DFT results

[r²SCAN] cubic In2O3 (space group Ia-3) in which W replaces 3.12% of the In atoms (9.5×10²⁰ cm⁻³), uncharged dopants in a regular array, each next to 6 oxygen atoms, r2SCAN lattice as before doping, point symmetry 2 at the dopant, SOC ignored (remark: not checked against measurements; another form is close in energy, and other methods may prefer it): mean energy of the second-lowest majority-spin W d level in the conduction band (above the valence band edge) = 4.05 eV, bottom of the second-lowest majority-spin W d level in the conduction band (above the valence band edge) = 3.85 eV, top of the second-lowest majority-spin W d level in the conduction band (above the valence band edge) = 4.27 eV, filling of the second-lowest majority-spin W d level in the conduction band = 0.0 %, share on W of the second-lowest majority-spin W d level in the conduction band = 53 %
[optB88-vdW//rev-vdW-DF2] *Al(CH3)2 + *TaCl5 → *Al(CH3)2Cl + *TaCl4 on Al-terminated Al3Ta(110) (remark: this method puts whole depositions too far uphill; the program warned about an electronic state): ΔE_r (each adsorbed species calculated separately) = -1.34 eV
[RPBE] Σ9 (110) twist grain boundary in bcc Ta (remark: the same calculation in r2SCAN missed its lab check): interfacial energy of the grain boundary = 0.531 J/m²
[optB88-vdW//rev-vdW-DF2] SiH2Cl2(ads) → SiHCl2(ads) + H(ads) on HfSi(210) (Si termination, b < c < a setting) (remark: the same calculation in rev-vdW-DF2 missed its lab check; it probably has a faster way to split): barrier height from the adsorbed reactant to the transition state = 0.22 eV, transition-state energy referenced to the vapor-phase reactant = -1.48 eV
[r²SCAN] alpha-beryllium oxide, substitutional Co on the Be site (CoBe) (remark: this charge state isn't settled): Bader charge of the Co atom in charge state +2 = 1.69 e
[LDA] Hf0.5Zr0.5O2:Si (Pca2₁, Si on 9.38% of cation sites), 0 GPa, Zr15Hf14Si3O64 quasirandom supercell, single configuration, single domain, 1-axis on the long axis, 3-axis on the polarization vector as defined from cubic fluorite (remark: not checked against measurements): C44 = 79 GPa, C55 = 67 GPa, C66 = 107 GPa
[RPBE//rev-vdW-DF2] SiH4(ads) on (Co,Si)-terminated CoSi(100) with Cl preadsorbed at 8.5 nm⁻², slab area 1.17 × 10⁻¹⁴ cm² per cell (remark: the same calculation in rev-vdW-DF2 missed its lab check on clean surfaces; the surface itself rearranges; it may split as it lands; it binds differently on the clean surface): change in adsorption energy relative to the clean surface (positive = weaker binding) = 0.62 eV
[r²SCAN+rVV10] H2O on Si0.5Ge0.5(100) where every dimer has OH on its Si atom and H on its Ge atom, these alternating sides along the row, associative (non-dissociative) adsorption at 0.82 nm⁻² (remark: one random arrangement of the alloy): surface preparation energy (distortion to the adsorption geometry) = 0.05 eV, ΔE_def of the adsorbate = 0.00 eV, ΔE_int of the deformed adsorbate and slab = -0.73 eV, dispersion component of the adsorption energy from the nonlocal correlation functional = -0.10 eV, adsorption-induced change in zero-point energy = 0.08 eV, ω_max of the adsorbate (harmonic) = 3761 1/cm
[r²SCAN+rVV10] Si3N4 (amorphous, surface NH2: 4.3 nm⁻², surface NH: 4.3 nm⁻²), band of the antisymmetric N-H stretch of NH2 bonded to Si (the higher in wavenumber of 2 such; one mode per cell), computational cell 1.2 nm² in area (remark: not checked against measurements; one small patch, and a learned potential made the glass): integrated IR absorption intensity per cell, polarised along the surface normal = 3.3 km/mol
[r²SCAN] a-InGaZnO4 obtained at a quenching rate of 270 K ps⁻¹, O atom (bonded to 2 In and 1 Zn; 3.16 Å from the defect) at interstitial H (charge -1; as H on metal; nearest metals Zn at 1.7 Å, In at 1.9 Å, Ga at 2.9 Å, In at 3.1 Å and Ga at 3.5 Å) (remark: such values missed their lab check; a learned potential made the glass; usually not the lowest form at this charge; includes a lasting rearrangement of the glass): electric quadrupole coupling constant C_Q of the O-17 nucleus = 4.20 MHz, EFG asymmetry parameter η = 0.69
[harmonic transition-state theory on optB88-vdW//rev-vdW-DF2] RuH(PF2)2* → Ru(PF2)2* + H* on Ru(0001) (remark: the same calculation in rev-vdW-DF2 missed its lab check on barriers; no saddle, as the path falls straight to the products): decadic logarithm of the forward rate coefficient in s⁻¹ at 200 °C = 12.8, decadic logarithm of the forward rate coefficient in s⁻¹ at 300 °C = 12.8, decadic logarithm of the forward rate coefficient in s⁻¹ at 400 °C = 12.8, 300 °C reverse rate constant per site at unit coverages, log10(k/s⁻¹) = 11.8
[CCSD(T)//ωB97X-D3(BJ)] gas-phase dissociation LaEtCl2 → LaCl2 + C2H5 (remark: not checked against measurements): 0 K bond dissociation energy = 2.74 eV
[r²SCAN-D4/SMD//B3LYP-D4 with no outer waters] aqueous conversion of [TeF(OH)3(H2O)] (distorted square pyramidal, singlet) to [TeF(OH)3] (seesaw, singlet), atom balance closed with H2O(liq) (remark: not checked against measurements): standard free energy change ΔG° at 25 °C = -10.0 kJ mol⁻¹
[scalar-relativistic r²SCAN] an isolated pair of neutral Al and Ti atoms, lowest electronic state found, the interaction energy over the bare nuclei's repulsion (remark: not checked against measurements): screening function at r = 0.15 Å = 0.365, screening function at r = 0.2 Å = 0.279, screening function at r = 0.25 Å = 0.220, screening function at r = 0.3 Å = 0.180, screening function at r = 0.35 Å = 0.147, screening function at r = 0.4 Å = 0.118
[r²SCAN+rVV10] Pbcn ZrO2 (100) slab in vacuum (2 cation layers), orientation given in the axes of a 5.0 × 5.6 × 5.2 Å cell, both faces clean (remark: not checked against measurements; the Pbcn crystal isn't quite a minimum; the film left that phase as it relaxed, and what it became depends on the search): separation of cation layers 1 and 2 (layer 1 outermost, mean of the two faces) = 2.749 angstrom
[r²SCAN] copper dialuminide (space group I4/mcm), vacancy-assisted Si migration, substitutional on the Al site, paired with V_Al (remark: not checked against measurements; an upper bound; activation energies built on it missed their lab check): migration barrier in all three dimensions = 0.87 eV, energy of the highest solute–vacancy exchange transition state above the lowest-energy solute–vacancy pair = 0.76 eV